Calculated properties

Task: estimate the r2SCAN+rVV10 result for glassy silicon boron oxynitride (B/(Si+B) = 0.33, N/(N+O) = 0.14) (remark: a learned potential made the glass).
Answer: mean Born effective charge of boron 2.12 e, mean Born effective charge of nitrogen -1.88 e, mean Born effective charge of oxygen -1.64 e and mean Born effective charge of silicon 3.22 e

Task: estimate the r2SCAN+rVV10 result for glassy zirconium magnesium strontium oxynitride (Mg/(Zr+Mg+Sr) = 0.12, Sr/(Zr+Mg+Sr) = 0.08, N/(N+O) = 0.17) (remark: a learned potential made the glass).
Answer: mean Born effective charge of magnesium 2.17 e, mean Born effective charge of nitrogen -3.17 e, mean Born effective charge of oxygen -2.56 e, mean Born effective charge of strontium 2.68 e and mean Born effective charge of zirconium 4.94 e

Q: What does r2SCAN+rVV10 give for glassy Ti₀.₆₅Al₀.₃₅O₁.₈₂ (remark: a learned potential made the glass)?
A: The mean Born effective charge of aluminum is 3.24 e, the mean Born effective charge of oxygen is -2.36 e and the mean Born effective charge of titanium is 4.90 e.

Task: estimate the r2SCAN+rVV10 result for glassy Se₀.₅₃Sb₀.₂₇Ge₀.₂ (remark: a learned potential made the glass).
Answer: mean Born effective charge of germanium 2.28 e, mean Born effective charge of antimony 2.13 e and mean Born effective charge of selenium -1.93 e

Task: estimate the r2SCAN+rVV10 result for glassy In₀.₆₁Si₀.₂Mg₀.₁₉O₁.₅₁ (remark: a learned potential made the glass).
Answer: mean Born effective charge of indium 3.19 e, mean Born effective charge of magnesium 2.09 e, mean Born effective charge of oxygen -1.98 e and mean Born effective charge of silicon 3.18 e

Q: What does r2SCAN+rVV10 give for amorphous Hf67Ti23Nb10 oxide (remark: a learned potential made the glass)?
A: The mean Born effective charge of hafnium is 5.19 e, the mean Born effective charge of niobium is 5.76 e, the mean Born effective charge of oxygen is -2.51 e and the mean Born effective charge of titanium is 4.75 e.

Task: estimate the r2SCAN+rVV10 result for amorphous Zn58In42 oxide (remark: a learned potential made the glass).
Answer: mean Born effective charge of indium 3.20 e, mean Born effective charge of oxygen -2.12 e and mean Born effective charge of zinc 2.12 e

Task: estimate the r2SCAN+rVV10 result for amorphous As26Se43S31 (remark: a learned potential made the glass).
Answer: mean Born effective charge of arsenic 1.78 e, mean Born effective charge of sulfur -0.84 e and mean Born effective charge of selenium -0.49 e

Q: What does r2SCAN+rVV10 give for glassy In₀.₈Si₀.₂O₁.₆ (remark: a learned potential made the glass)?
A: The mean Born effective charge of indium is 3.24 e, the mean Born effective charge of oxygen is -2.02 e and the mean Born effective charge of silicon is 3.25 e.

Task: estimate the r2SCAN+rVV10 result for amorphous 68.4SiO2-13.2Na2O-10.5P2O5-7.9B2O3 (mol%) (remark: a learned potential made the glass).
Answer: mean Born effective charge of boron 2.22 e, mean Born effective charge of sodium 1.10 e, mean Born effective charge of oxygen -1.55 e, mean Born effective charge of phosphorus 3.25 e and mean Born effective charge of silicon 3.18 e

Task: estimate the r2SCAN+rVV10 result for glassy aluminum hafnium silicon oxynitride (Hf/(Al+Hf+Si) = 0.22, Si/(Al+Hf+Si) = 0.08, N/(N+O) = 0.34) (remark: a learned potential made the glass).
Answer: mean Born effective charge of aluminum 2.78 e, mean Born effective charge of hafnium 4.54 e, mean Born effective charge of nitrogen -2.49 e, mean Born effective charge of oxygen -2.13 e and mean Born effective charge of silicon 3.17 e

Task: estimate the r2SCAN+rVV10 result for amorphous Si53Mg47 oxynitride with 43% N (remark: a learned potential made the glass).
Answer: mean Born effective charge of magnesium 2.04 e, mean Born effective charge of nitrogen -2.22 e, mean Born effective charge of oxygen -1.90 e and mean Born effective charge of silicon 3.03 e

Task: estimate the r2SCAN+rVV10 result for amorphous Zr58La30Si12 oxide (remark: a learned potential made the glass).
Answer: mean Born effective charge of lanthanum 4.25 e, mean Born effective charge of oxygen -2.48 e, mean Born effective charge of silicon 3.46 e and mean Born effective charge of zirconium 5.02 e

Task: estimate the r2SCAN+rVV10 result for glassy Si₀.₉₂Zr₀.₀₈Ox (remark: a learned potential made the glass).
Answer: mean Born effective charge of oxygen -1.66 e, mean Born effective charge of silicon 3.26 e and mean Born effective charge of zirconium 4.12 e

Q: What does r2SCAN+rVV10 give for glassy Si₀.₅₈Zn₀.₂₇La₀.₁₅O₁.₆₅ (remark: a learned potential made the glass)?
A: The mean Born effective charge of lanthanum is 3.95 e, the mean Born effective charge of oxygen is -1.82 e, the mean Born effective charge of silicon is 3.23 e and the mean Born effective charge of zinc is 2.08 e.

Task: estimate the r2SCAN+rVV10 result for glassy O-Hf-Si-N (18.2 at.% Hf, 18.2 at.% Si and 18.2 at.% N, balance O) (remark: a learned potential made the glass).
Answer: mean Born effective charge of hafnium 4.63 e, mean Born effective charge of nitrogen -2.60 e, mean Born effective charge of oxygen -2.16 e and mean Born effective charge of silicon 3.41 e